First-principles data

We ran RPBE ΔSCF on r²SCAN+rVV10 geometries on a W atom (bonded to 4 N) of intact adsorbed W(NtBu)2(NMe2)2 on bare Cu(111) (coverage 0.67 per nm²) (remark: not checked against measurements; less sure for a transition metal in a compound) and found that its core-level W 4f7/2 binding-energy shift (relative to W bonded to 4 N in gaseous W(NtBu)2(NMe2)2, after adding the adsorbate-free surface's work function) is -0.23 eV.
When perovskite-phase BaZrO3 with 2 lanthanum substituted for barium and 1 barium vacancy for every 8 formula units (lowest-energy configuration found, zero stress, space group Pm) is calculated with r²SCAN+rVV10 (remark: not checked against measurements), the effective coordination number (ECN) of barium is 10.5, the maximum deviation of barium from its ideal crystallographic position is 0.08 Å, the average Zr bond length is 2.098 Å, the shortest Zr bond length is 2.053 Å, the effective coordination number (ECN) of zirconium is 6 and the maximum deviation of zirconium from its ideal crystallographic position is 0.05 Å.
We ran r²SCAN+rVV10 on the reaction Si-N + CH3OH → Si-OCH3 + H-N of one molecule with one Si-N bond in amorphous SiOCN (hydrogen content 11 at.%, cell composition Si40O40N18C10H14) (one typical 1.72 Å Si–N bond, bonded neighbours: 2 O and 2 N for the target Si, 3 Si for the outgoing N, whose back-bonds lie at 122° and 127° to the bond) (remark: the glass is a bond-switching model; the attacked bond doesn't fully break) and found that its theoretical Eg (Γ point, TS) is 4.26 eV and its theoretical product-state energy gap of the cell at the Gamma point is 4.07 eV.
We ran LDA on strontium-doped monoclinic HfO2, S.G. P21/c, 3.12% cation-site doping, O-site vacancies 1.56% compensating and 1.56% uncompensated (cell and ions relaxed to zero stress, single Hf31SrO62 SQS cell) (remark: not checked against measurements) and found that its total energy difference with respect to the polar Pca2_1 polymorph is -31.1 meV per formula unit.